DFT results

At the r²SCAN level, Sn2ZnMnO6 in No. 146 shows a magnetization M of 0.50 μ_B/atom.
At the r²SCAN level, HgCd3Sb4As2P2 in No. 8 shows a ΔH_f of 0.14 eV/atom.
According to PET-OMat-S (machine-learned potential), ZnSr2NAs in No. 11 has a V/N of 23.2 Å³ per atom.
According to GLLB-SC, Zr2N2Se in No. 194 ((0001) plane strained biaxially by +1%) has a computed E_g^dir of 2.469 eV.
At the PBEsol level, CuAuSrSi2 in No. 119 (uniaxial [001] strain of +1.6%) (remark: without LO-TO splitting) shows a highest optical phonon frequency at Γ of 358 cm-1.
At the HSE06+D3(BJ) level, Bi3SbO4F4 in Cm shows a K_0 of 49 GPa.
According to r²SCAN, ZnMg3O4 in No. 25 (at p = 8 GPa) has an average κ_L at room temperature of 37.66 W m-1 K-1 and a direction-averaged lattice contribution to the thermal conductivity at room temperature with every element isotopically pure of 39.42 W m-1 K-1.
At the r²SCAN level, Cu7Ir in No. 225 shows an electron-phonon resistivity at 300 K of 7.5 μΩ cm.
According to HSE06, Bi2HgZnAs2 in No. 6 has a ΔH_f of 0.10 eV/atom.
According to r²SCAN, Zr3N2 in No. 166 (uniaxial [1-100] strain of +1.2%) has a mean strain normal to the load axis of -0.265 %.
According to LDA (VWN), CrV5 in No. 65 has a computed energy band gap of 0.00 eV.
According to BEEF-vdW, AlAuZr in No. 194 (uniaxial [11-20] strain of +3%) has a V/N of 18.9 Å³ per atom.
At the MACE-MPA-0 (machine-learned potential) level, Ni2W in No. 191 shows an elastic stiffness c44 of 65.94 GPa, a Poisson's ratio from the Hill-averaged bulk and shear moduli of 0.337, a v_L (polycrystal) of 5.441 km s⁻¹, a transverse wave speed c_T in a polycrystalline solid of 2.699 km s⁻¹ and an elastic-constant Debye temperature T_D of 389.9 K.
At the AM05 level, InTi2ZrB in No. 123 shows a ΔH_f of -0.40 eV/atom.
According to PBEsol, Au8Sr2CaBa in No. 12 has a ΔH_f of -0.66 eV/atom.
At the r²SCAN level, BiYK2Se3S in No. 6 shows a ΔH_f of -1.51 eV/atom.
At the CHGNet 0.3.0+D3(BJ) (machine-learned potential) level, 2H-SnS2 in P-3m1 (+0.8% biaxial strain in the (10-10) plane) shows a V/N of 22.7 Å³ per atom.
At the PBEsol level, Ti4AuIn3 in P4/mmm (on the lattice of Zr4AuIn3) shows an electron-phonon resistivity at 300 K of 47.3 μΩ cm.
At the MACE-MPA-0 (machine-learned potential) level, MgSrO4 in No. 5 (remark: without LO-TO splitting) shows a highest optical phonon frequency at Γ of 830 cm-1.
According to HSE06, TiNbGaC in P63mc has a V/N of 13.8 Å³ per atom.
According to r²SCAN, InY2P in No. 166 has a ΔH_f of -1.19 eV/atom.
According to PBEsol, InSc3Cd2O8 in No. 166 ((0001) plane strained biaxially by -1.2%) has an E_strain of 3.112 meV per atom and an average in-plane normal stress (+ tensile, − compressive) of -3.201 GPa.
According to HSE06, anti-ReO3 copper(I) nitride (+3% strain along the [111] axis, no transverse cell relaxation) has a computed E_g^dir of 1.696 eV, an E_strain of 5.490 meV per atom and a longitudinal stress in uniaxial tension (+) or compression (−) of 4.134 GPa. Measurements on Cu3N (Pm-3m) find a smallest direct gap of 1.77 eV (direct Tauc gap, N-rich film sputtered in N2+Ar at 3.5 Pa, surface oxidised, transmission).
According to PBEsol, Al2PAs in No. 115 (uniaxial [001] strain of -2.4%) has an E_strain of 2.903 meV per atom and a longitudinal stress in uniaxial tension (+) or compression (−) of -1.735 GPa.